Calculated properties

We ran LAK on r²SCAN geometries on a Zn atom (bonded to 4 O; 3.49 Å from the defect) at interstitial H (charge +1; as a hydroxyl; nearest metals Ga at 2.4 Å, Zn at 2.5 Å, Ga at 2.7 Å, Ga at 3.4 Å and Zn at 3.5 Å) in amorphous InGaZnO4 with a low mass density of 5.24 g cm⁻³ (remark: such values missed their lab check; a learned potential made the glass) and found that its ⁶⁷Zn quadrupolar coupling constant C_Q is -27.3 MHz.